Crystal & Space group & System & Theory & Result \\
\hline
CoFeSn2 & P6/mmm, No. 191 & (0001) biaxial strain, ε = +1.2% & GGA-PBE & lattice constant a 5.349 Å; c 8.663 Å; ρ 8.172 g cm⁻³; ⟨d_NN⟩ 2.633 Å; smallest first-neighbour distance of iron 2.675 Å; maximum first-shell Fe–neighbour separation r_max 2.717 Å \\
O5SnW & Cm, No. 8 & - & r²SCAN & lattice constant a 12.54 Å; unit-cell parameter b 7.162 Å; c 7.138 Å; ρ 7.103 g cm⁻³; ⟨d_NN⟩ 1.909 Å; β (conventional cell) 123.2 degrees \\